We ran PBE+D3(BJ)-ATM on rocksalt titanium(III) nitride (Fm$\bar{3}$m, No. 225) (+1.5% biaxial strain in the (001) plane, other dimensions held) and found that its density of states within about 0.2 eV of the Fermi level is 0.431 states/eV per atom, its mean Fermi velocity is 6.919 10⁵ m/s, its energy relative to the unstrained cell is 9.244 meV/atom and its mean in-plane stress, positive in tension is 10.18 GPa.

We ran PBEsol on W$_{3}$Nb (Cmmm, No. 65) and found that its density of states within about 0.2 eV of the Fermi level is 0.407 states/eV per atom.

When Sn$_{4}$Ni$_{3}$ (C2/m, No. 12) is calculated with LAK, the density of states within about 0.2 eV of the Fermi level is 0.397 states/eV per atom.

When TlPr$_{3}$ (Pm$\bar{3}$m, No. 221) (on the lattice of La3Tl) is calculated with r2SCAN, the density of states within about 0.2 eV of the Fermi level is 1.256 states/eV per atom, the mean Fermi velocity is 1.911 10⁵ m/s, the spin polarisation near the Fermi level is 65.29 % and the largest spin moment on one atom is 2.660 μB.

We ran rev-vdW-DF2 on GeGa2Te4 (R3m) (-0.8% biaxial strain in the (0001) plane) (remark: doubtful) and found that its density of states within about 0.2 eV of the Fermi level is 0.252 states/eV per atom.

We ran r2SCAN on WC-type VN (P-6m2) (remark: doubtful) and found that its density of states within about 0.2 eV of the Fermi level is 0.122 states/eV per atom.

When AlTi$_{3}$N$_{4}$ (Pm$\bar{3}$m, No. 221) (on the lattice of Sc3AlN4) is calculated with LAK, the density of states within about 0.2 eV of the Fermi level is 0.456 states/eV per atom and the largest spin moment on one atom is 0.000 μB.

We ran LDA (VWN) on ReMoTe$_{4}$ (P$\bar{6}$m2, No. 187) and found that its density of states within about 0.2 eV of the Fermi level is 0.641 states/eV per atom and its largest spin moment on one atom is 0.000 μB.